First-principles data

Formula, Space group, Functional, Result
aluminium tantalate, "C2/m, No. 12", r2SCAN, elastic stiffness constant C44 72.2 GPa; elastic stiffness constant C55 76.6 GPa; elastic stiffness constant C66 68.7 GPa; elastic stiffness constant C15 -4.1 GPa; elastic stiffness constant C25 -14.9 GPa; elastic stiffness constant C35 -0.4 GPa
nickel dioxide, "P6₃mc, No. 186", r2SCAN+U+rVV10, elastic stiffness constant C11 396 GPa; elastic stiffness constant C12 96.8 GPa; elastic stiffness constant C13 24.1 GPa; elastic stiffness constant C33 48.7 GPa; elastic stiffness constant C44 13.6 GPa
ordered Sr₀.₅Ca₀.₅MgIn₂, "R3̄m, No. 166", r2SCAN, elastic stiffness constant C11 74.7 GPa; elastic stiffness constant C12 17.4 GPa; elastic stiffness constant C13 28.5 GPa; elastic stiffness constant C33 31.5 GPa; elastic stiffness constant C44 26.1 GPa; elastic stiffness constant C14 -8.6 GPa
Ba3Pt2Zn2, Immm, r2SCAN, elastic stiffness constant C11 69.9 GPa; elastic stiffness constant C12 25.6 GPa; elastic stiffness constant C13 34.3 GPa; elastic stiffness constant C22 58.9 GPa; elastic stiffness constant C23 29.7 GPa; elastic stiffness constant C33 45.8 GPa
Hf₆C₅N, "C2/m, No. 12", r2SCAN, elastic stiffness constant C11 525 GPa; elastic stiffness constant C12 114 GPa; elastic stiffness constant C13 118 GPa; elastic stiffness constant C22 525 GPa; elastic stiffness constant C23 119 GPa; elastic stiffness constant C33 520 GPa
CrMnGeO₆, "P4₂nm, No. 102", r2SCAN+U, elastic stiffness constant C11 331 GPa; elastic stiffness constant C12 220 GPa; elastic stiffness constant C13 169 GPa; elastic stiffness constant C33 517 GPa; elastic stiffness constant C44 124 GPa; elastic stiffness constant C66 252 GPa
Nb₆Li₅O₁₈, "P1, No. 1", r2SCAN, elastic stiffness constant C45 1.2 GPa; elastic stiffness constant C46 2.3 GPa; elastic stiffness constant C56 -0.1 GPa
aluminium sulfide, "R3̄c, No. 167", r2SCAN, elastic stiffness constant C11 193 GPa; elastic stiffness constant C12 72.0 GPa; elastic stiffness constant C13 56.6 GPa; elastic stiffness constant C33 198 GPa; elastic stiffness constant C44 53.2 GPa; elastic stiffness constant C14 -0.8 GPa
Sc9GaAl2, P4/mmm, r2SCAN, elastic stiffness constant C11 113 GPa; elastic stiffness constant C12 41.7 GPa; elastic stiffness constant C13 41.2 GPa; elastic stiffness constant C33 114 GPa; elastic stiffness constant C44 52.5 GPa; elastic stiffness constant C66 52.7 GPa
C₉H₁₄Br₂O₂, "P1̄, No. 2", r2SCAN+rVV10, elastic stiffness constant C44 7.2 GPa; elastic stiffness constant C55 9.5 GPa; elastic stiffness constant C66 5.3 GPa; elastic stiffness constant C14 -0.5 GPa; elastic stiffness constant C15 -0.2 GPa; elastic stiffness constant C16 1.5 GPa
C₂₀H₂₂N₂O₁₀, "P1̄, No. 2", r2SCAN+rVV10, elastic stiffness constant C24 -4.4 GPa; elastic stiffness constant C25 0.7 GPa; elastic stiffness constant C26 -13.5 GPa; elastic stiffness constant C34 1.6 GPa; elastic stiffness constant C35 0.6 GPa; elastic stiffness constant C36 -2.5 GPa
Al₂SrSb₂O₇, "R32, No. 155", r2SCAN, elastic stiffness constant C11 130 GPa; elastic stiffness constant C12 63.3 GPa; elastic stiffness constant C13 27.7 GPa; elastic stiffness constant C33 101 GPa; elastic stiffness constant C44 17.5 GPa; elastic stiffness constant C14 2.5 GPa
Sn₄Mn₆ScGe₂, "P6/mmm, No. 191", r2SCAN, elastic stiffness constant C11 135 GPa; elastic stiffness constant C12 21.3 GPa; elastic stiffness constant C13 37.3 GPa; elastic stiffness constant C33 204 GPa; elastic stiffness constant C44 53.4 GPa
Sc₆PdS₄, "Cmcm, No. 63", r2SCAN, elastic stiffness constant C11 170 GPa; elastic stiffness constant C12 78.9 GPa; elastic stiffness constant C13 51.3 GPa; elastic stiffness constant C22 158 GPa; elastic stiffness constant C23 62.1 GPa; elastic stiffness constant C33 179 GPa
BaNaBO₃, "C2/m, No. 12", r2SCAN, elastic stiffness constant C44 7.3 GPa; elastic stiffness constant C55 29.7 GPa; elastic stiffness constant C66 54.9 GPa; elastic stiffness constant C15 -6.3 GPa; elastic stiffness constant C25 -3.1 GPa; elastic stiffness constant C35 1.5 GPa
ordered Sr₀.₅Ca₀.₅Ni₂Si, "P6̄m2, No. 187", r2SCAN, elastic stiffness constant C11 208 GPa; elastic stiffness constant C12 80.6 GPa; elastic stiffness constant C13 31.3 GPa; elastic stiffness constant C33 128 GPa; elastic stiffness constant C44 19.5 GPa
Ir₂CoMo, "Cmcm, No. 63", r2SCAN, elastic stiffness constant C44 125 GPa; elastic stiffness constant C55 135 GPa; elastic stiffness constant C66 137 GPa
Zn₂SrSi₂, "I4/mmm, No. 139", r2SCAN, elastic stiffness constant C11 132 GPa; elastic stiffness constant C12 38.8 GPa; elastic stiffness constant C13 39.6 GPa; elastic stiffness constant C33 149 GPa; elastic stiffness constant C44 51.0 GPa; elastic stiffness constant C66 40.8 GPa
V12Si3As, Pmmm, r2SCAN, elastic stiffness constant C44 77.3 GPa; elastic stiffness constant C55 78.8 GPa; elastic stiffness constant C66 86.4 GPa
Sc₄Y₃S₈, "C2/m, No. 12", r2SCAN, elastic stiffness constant C44 42.2 GPa; elastic stiffness constant C55 40.8 GPa; elastic stiffness constant C66 39.7 GPa; elastic stiffness constant C15 -0.3 GPa; elastic stiffness constant C25 0.1 GPa; elastic stiffness constant C35 0.8 GPa
Fe4GaAl5, Pmmm, r2SCAN, elastic stiffness constant C11 195 GPa; elastic stiffness constant C12 86.7 GPa; elastic stiffness constant C13 78.0 GPa; elastic stiffness constant C22 123 GPa; elastic stiffness constant C23 90.7 GPa; elastic stiffness constant C33 220 GPa
Ni5As, C2/m, r2SCAN, elastic stiffness constant C44 90.0 GPa; elastic stiffness constant C55 50.4 GPa; elastic stiffness constant C66 87.8 GPa; elastic stiffness constant C15 30.1 GPa; elastic stiffness constant C25 13.5 GPa; elastic stiffness constant C35 -29.1 GPa
AlPd₅Si, "P4/mmm, No. 123", r2SCAN, elastic stiffness constant C11 244 GPa; elastic stiffness constant C12 156 GPa; elastic stiffness constant C13 145 GPa; elastic stiffness constant C33 253 GPa; elastic stiffness constant C44 76.1 GPa; elastic stiffness constant C66 99.7 GPa
SnPd₄Sc₅, "P4/mmm, No. 123", r2SCAN, elastic stiffness constant C11 149 GPa; elastic stiffness constant C12 81.7 GPa; elastic stiffness constant C13 88.1 GPa; elastic stiffness constant C33 148 GPa; elastic stiffness constant C44 37.5 GPa; elastic stiffness constant C66 37.1 GPa